Simulation summary

Formula	Space group	System	Functional	Remark	Result	expt.
In2B2N3As	Cm	at 10 GPa	DFT (PBE)	-	longest center-to-vertex distance in the As coordination polyhedron 2.113 Å; dilatation ΔV/V -7.065 %	-
SnMoSe4	P-6m2	+1.5% equibiaxial strain in (0001)	rev-vdW-DF2	-	near-Fermi-level density of states (DOS, window half-width ≈ 0.2 eV) 0.305 states/eV per atom	-
ZnInGaTe4	C2	+1.5% biaxial strain in the (001) plane	HSE06@PBE	-	calculated E_gap 1.5 eV	-
FeGa4	Im-3m	-	DFT (PBE)	doubtful	density 6.463 g/cm³; avg. NN distance rNN 2.408 Å; a-axis lattice constant 5.561 Å; average distance from the Fe site to its 8 nearest neighbors 2.408 Å	-
Pb5C4Ge	R3m	-	MACE-MPA-0 (machine-learned potential)	-	atomic volume 21 Å3/atom	-
LiMgAs	F-43m	+1.5% uniaxial strain along [001], other dimensions held	DFT (PBE)	without LO-TO splitting	maximum zone-center phonon frequency (no LO-TO splitting) 310 1/cm	-
Li6InAuS4	R-3	-	PET-OMAD-S (machine-learned potential)	-	formation enthalpy -0.9 eV/atom	-
Y2Sc2InN5	R3m	-3% equibiaxial strain in (11-20)	DFT (PBE)	-	directional harmonic mean hole mass ⟨1/mh*⟩⁻¹ 0.610 mₑ; strain energy 29.30 meV atom⁻¹; mean biaxial stress (tension positive) -12.30 GPa	-
BiRuO3	R3c	-	vdW-DF-C09	-	atomic volume 12 Å3/atom	-
KRbMn2O3	R-3m	3 GPa	DFT-LDA	-	net magnetization 1.1 μ_B/atom	-
ordered Hf0.75Zr0.25SSe	P3m1	-	r2SCAN meta-GGA	-	me* 0.54 mₑ	-
ScAlN2	Cm	-1.5% biaxial strain in the (010) plane	DFT (PBE)	-	me* 0.82 mₑ	-
Ti2ZrSnO8	I-4	-2.4% uniaxial strain along [001]	DFT (PBEsol)	-	atomic volume 10 Å3/atom	-
ordered Hf0.5Ti0.5SSe	C2	-	DFT (PBEsol)	-	calculated Eg^dir 1.659 eV	-
cassiterite (tin(IV) oxide)	-	-	rigid-ion Morse (force field)	-	lowest Γ-point phonon frequency excluding acoustic modes (imaginary reported as negative) 171.3 1/cm	-
WNbS4	P-6m2	lattice fixed to that of WReS4	r2SCAN meta-GGA	-	near-Fermi-level density of states (DOS, window half-width ≈ 0.2 eV) 0.386 states/eV per atom	-
Sc3BPb	Pm-3m	+3% [110]/[001] shear strain	r2SCAN meta-GGA	-	avg. NN distance rNN 2.522 Å; minimum first-shell distance around B 2.336 Å; longest center-to-vertex distance in the B coordination polyhedron 2.336 Å	-
HfMoN2	P-3m1	-	DFT-LDA	doubtful	near-Fermi-level density of states (DOS, window half-width ≈ 0.2 eV) 0.259 states/eV per atom	-
TlGaSeTe	P-6m2	+1.5% equibiaxial strain in (0001)	PBE+D3(BJ)	-	out-of-plane strain ε⊥ for the (0001) orientation -1.156 %	-
titanium monoaluminide (TiAl)	P-6m2	+3% equibiaxial strain in (0001)	DFT (PBE)	-	near-Fermi-level density of states (DOS, window half-width ≈ 0.2 eV) 1.390 states/eV per atom; mean Fermi velocity ⟨vF⟩ 2.784 10⁵ m/s; strain energy 15.59 meV atom⁻¹; mean biaxial stress (tension positive) 4.874 GPa	-
lithium metaniobate (LiNbO3)	P2_1/c	uniaxial ε_[100] = -2.25%, ε⊥ = 0	r²SCAN+rVV10	-	calculated E_gap 3.8 eV	unstrained LiNbO3 (trigonal, R3c): band gap 4.2 eV (single crystal)
Mo2PtAg	Pmm2	uniaxial strain ε = -1.2% along [010]	PET-OMat-S (machine-learned potential)	-	atomic volume 16 Å3/atom	-
TiTaGeSi3	C2	-3.6% biaxial strain in the (100) plane	DFT (PBE)	-	a-axis lattice constant 4.880 Å; unit-cell parameter b 8.129 Å; c-axis lattice parameter 4.794 Å; density 7.593 g/cm³; avg. NN distance rNN 2.515 Å; minimum first-shell distance around Si 2.479 Å	-
Na5NF2	P4/mmm	12 GPa	PBE+D3(BJ)	doubtful	near-Fermi-level density of states (DOS, window half-width ≈ 0.2 eV) 0.051 states/eV per atom	-